DFT results

| formula | symmetry | system | theory | result |
|---|---|---|---|---|
| trigonal Rh₅Pd | P3̄m1 | - | PBEsol | density of electronic states g(E) within roughly 0.2 eV on either side of the Fermi level 1.385 states/eV per atom |
| trigonal SrTa₂O₆ (strontium metatantalate) | P3̄1m | +2.4% biaxial strain in the (10-10) plane, other dimensions held | r2SCAN | strain energy Es 10.61 meV atom⁻¹; average in-plane normal stress (+ tensile, − compressive) 4.962 GPa |